Simulation summary

According to DD-RSH-CAM, Ba replacing Al (Ba_{Al}) in luzonite Ga₃AlAs₄ (space group P4̄3m, #215) (alloy with an ordered atomic arrangement) has a nearest-neighbour Ba–As distance, charge state +1 of 2.90 Å, an off-center displacement of Ba (charge state +1) of 1.04 Å, a nearest-neighbour Ba–As distance, charge state 0 of 2.94 Å, an off-center displacement of Ba (charge state 0) of 0.96 Å, a nearest-neighbour Ba–As distance, charge state -1 of 2.98 Å and an off-center displacement of Ba (charge state -1) of 0.80 Å.

At the HSE06 level, Ba replacing Al (Ba_{Al}) in CuAu-ordered GaAlAs₂ (alloy with an ordered atomic arrangement) shows a nearest-neighbour Ba–As distance, charge state +1 of 2.88 Å, an off-center displacement of Ba (charge state +1) of 1.08 Å, a nearest-neighbour Ba–As distance, charge state 0 of 2.92 Å, an off-center displacement of Ba (charge state 0) of 0.91 Å, a nearest-neighbour Ba–As distance, charge state -1 of 2.99 Å and an off-center displacement of Ba (charge state -1) of 0.79 Å.